Compound & Symmetry & System & Method & Remark & Result & experiment \\
\hline
a free-standing (110) film of 4 cation layers cut from rutile (P42/mnm) GeO2 & - & 2×1 cell, with 2 NH3 taken up on each face per 36 Å² cell & r²SCAN+rVV10 & not checked against measurements & surface formation energy (mean of both faces, relative to the crystal and free NH3 at 0 K) -0.01 J m⁻²; relative energy (bulk P42/mnm rutile plus free NH$_3$ at 0 K taken as zero) -2.3 meV per cation; integral adsorption energy per NH$_3$, starting from the uncovered film (negative for exothermic uptake) -1.599 eV & - \\
unsupported 6-cation-layer Hf$_{0.5}$Zr$_{0.5}$O$_2$ (001) slab cleaved from the tetragonal P42/nmc phase & - & orientation given in the axes of a 3.6 × 3.6 × 5.2 Å cell, Hf planes alternating with Zr planes, 4 H$_2$O per surface, in-plane cell area 26 Å² & one-shot HSE06 on r²SCAN+rVV10 orbitals and geometries & the same calculation in r2SCAN+rVV10 missed its lab check; it may have no barrier to the lower form; only metastable & surface formation energy (mean of both faces, relative to the crystal and free H2O at 0 K) -0.46 J m⁻² & - \\
a free-standing (110) film of 12 cation layers cut from anatase (I41/amd) TiO2 & - & with 3 H2O taken up on each face per 25 Å² cell & HSE06 on r²SCAN+rVV10 geometries & the same calculation in r2SCAN+rVV10 missed its lab check & surface formation energy (mean of both faces, relative to the crystal and free H2O at 0 K) -0.54 J m⁻²; integral adsorption energy per H$_2$O, starting from the uncovered film (negative for exothermic uptake) -0.938 eV & - \\
P-3m1 hexagonal La$_2$O$_3$ (10-11) film, free-standing, 6 cation layers & - & Miller indices referred to a 3.9 × 3.9 × 6.1 Å cell, 2×1 surface cell, 3 H$_2$O adsorbed per 55 Å² cell on each surface & one-shot HSE06 on r²SCAN+rVV10 orbitals and geometries & the same calculation in r2SCAN+rVV10 missed its lab check & surface formation energy (mean of both faces, relative to the crystal and free H2O at 0 K) -0.41 J m⁻²; integral adsorption energy per H$_2$O, starting from the uncovered film (negative for exothermic uptake) -1.835 eV & - \\
Pt (112) & #225 & non-reconstructed, misoriented from the (111) plane & r²SCAN+rVV10 on rescaled PBEsol geometries & not checked against measurements & surface formation energy 2.23 J m⁻² & Pt (Fm-3m): mean surface energy 2.28 J/m² (polycrystal) \\
9-cation-layer α-Ga$_2$O$_3$(10-10) slab (corundum, R-3c) in vacuum & - & pristine surface, indexed using lattice parameters 5.0, 5.0 and 13.4 Å & r²SCAN+rVV10 & not checked against measurements & surface formation energy (mean of both faces) 2.04 J m⁻²; energy relative to the bulk β (C2/m) phase 472.6 meV per cation; parent-phase energy relative to β (C2/m) -1.3 meV per cation; vacuum-level difference ΔE$_{vac}$ between the two sides (absolute value) 0.01 eV & - \\
free-standing (211) slab of antipolar orthorhombic (Pbca) ZrO$_2$ with 5 cation layers & - & indexed using lattice parameters 10.1, 5.3 and 5.1 Å, applied biaxial strain of +1.5%, nothing adsorbed & r²SCAN+rVV10 & not checked against measurements; it may have no barrier to the lower form; only metastable & surface formation energy (mean of both faces, relative to the equally strained crystal) 1.54 J m⁻²; ΔE vs. unstrained bulk m-phase (P21/c) 490.4 meV per cation; energy relative to the most stable structure found for this film 14 meV per cation; vacuum-level difference ΔE$_{vac}$ between the two sides (absolute value) 0.00 eV & - \\
a free-standing (111) film of 5 cation layers cut from cubic (fluorite, Fm-3m) CeO2 & - & with 2 × (O added as a peroxide) on each face per 51 Å² cell & r²SCAN on r²SCAN+rVV10 geometries & not checked against measurements & surface formation energy (mean of both faces, relative to the crystal and free O2 at 0 K) 1.09 J m⁻²; film energy relative to the bulk cubic (fluorite, Fm-3m) phase and free O$_2$ molecules at 0 K 345.7 meV per cation; peroxide formation energy per added O, referenced to the clean slab and O$_2$ (negative = exothermic) 0.387 eV; vacuum-level difference ΔE$_{vac}$ between the two sides (absolute value) 0.00 eV & - \\
W & Im-3m & (833) surface, unreconstructed, vicinal to (211) & r²SCAN+rVV10 on rescaled PBEsol geometries & not checked against measurements & surface formation energy 4.31 J m⁻² & W (bcc, Im-3m): mean surface energy 2.8 J/m² \\
free-standing (001) slab of antipolar orthorhombic (Pbca) HfO$_2$ with 6 cation layers & - & indexed using lattice parameters 10.0, 5.2 and 5.0 Å, applied biaxial strain of -3%, nothing adsorbed & r²SCAN+rVV10 & not checked against measurements; it may have no barrier to the lower form; only metastable & surface formation energy (mean of both faces, relative to the equally strained crystal) 2.25 J m⁻²; ΔE vs. unstrained bulk m-phase (P21/c) 696.8 meV per cation; energy relative to the most stable structure found for this film 30 meV per cation; vacuum-level difference ΔE$_{vac}$ between the two sides (absolute value) 0.00 eV & - \\
freestanding Al$_2$O$_3$ thin film with (010) surfaces and 9 cation layers derived from the bulk θ structure (C2/m) & - & pristine surface, indexed using lattice parameters 11.8, 2.9 and 5.6 Å & PBEsol on r²SCAN+rVV10 geometries & not checked against measurements & surface formation energy (mean of both faces) 1.77 J m⁻²; energy relative to bulk α-corundum (R-3c) 488.5 meV per cation & - \\